beta-Ni2P2O7 | r2SCAN+U | current spin polarization along the optimal direction: 0.0 % | maximal altermagnetic spin-splitting energy: 0.00 eV | average altermagnetic spin splitting: 0.000 eV
Li2FeCl4 (Imma) | r2SCAN+U | current spin polarization along the optimal direction: 0.0 % | maximal altermagnetic spin-splitting energy: 0.00 eV | average altermagnetic spin splitting: 0.000 eV | energy by which the lowest altermagnetic ordering is favored over its best non-AM competitor: -4.4 meV per magnetic atom
InFeCo2Se4 (I2_12_12_1, #24) | r2SCAN | current spin polarization along the optimal direction: 61 % | maximal altermagnetic spin-splitting energy: 0.34 eV | average altermagnetic spin splitting: 0.063 eV | energy by which the lowest altermagnetic ordering is favored over its best non-AM competitor: 14.4 meV per magnetic atom
CuRbF3 (I4/mcm, #140) | r2SCAN | current spin polarization along the optimal direction: 0.0 % | maximal altermagnetic spin-splitting energy: 0.00 eV | average altermagnetic spin splitting: 0.000 eV
CuMg3O4 (I4/mcm) | r2SCAN | current spin polarization along the optimal direction: 0.0 % | maximal altermagnetic spin-splitting energy: 0.00 eV | average altermagnetic spin splitting: 0.000 eV | energy by which the lowest altermagnetic ordering is favored over its best non-AM competitor: -27.9 meV per magnetic atom